* strontium stannate (C2/m): r2SCAN shifted to the HSE06 gap photon energy at which the direct absorption coefficient reaches 1 μm⁻¹ 4.30 eV, computed absorption onset energy minus bandgap 0.41 eV, photon energy at which the direct absorption coefficient reaches 10 μm⁻¹ 5.04 eV, α at 589 nm (direct transitions only) 0.00 per μm, ideal solar conversion efficiency of a 0.5 micron thick PV cell without phonon-assisted absorption 0.0 %
* Ac₂TiVO₆ (P2₁/c): HSE06 hybrid DFT computed direct gap Eg^dir 1.57 eV, computed fundamental gap including spin–orbit effects 1.57 eV
* Ba₂Ca₂Bi₂Se (I4/mmm): r2SCAN+rVV10 computed band gap 0.74 eV
* K4PdAs2S8 (P-1): r2SCAN+rVV10 ΔHf -0.84 eV per atom
* CaCr₂F₁₂ (P-1): r2SCAN+SOC E_MCA 0.035 meV per magnetic atom, spin part of the magnetisation 0.12 T
* Sc6BiAs2Te3 (C2/m): r2SCAN meta-GGA average atomic basin volume of scandium from Bader analysis 12.1 Å^3, average atomic basin volume of bismuth from Bader analysis 38.1 Å^3, average atomic basin volume of arsenic from Bader analysis 32.1 Å^3, average atomic basin volume of tellurium from Bader analysis 38.1 Å^3
* NiSiSe₃ (C2/m): r2SCAN+rVV10 B/G ratio 1.86, compressional wave velocity 3.09 km/s, transverse acoustic velocity 1.73 km/s, average elastic wave velocity vm 1.92 km/s, Debye characteristic temperature 202 K, minimum lattice thermal conductivity κ_min 0.45 W m-1 K-1
* Li₆Ti₂O₇ (P-1): r2SCAN shifted to the HSE06 gap RI (long-wavelength limit) 1.94, electronic contribution to the dielectric constant 3.76, real part of the complex refractive index at 589 nm 1.99, long-wavelength birefringence 0.054, birefringence value (Δn) at λ = 589 nm 0.057, Abbe number 29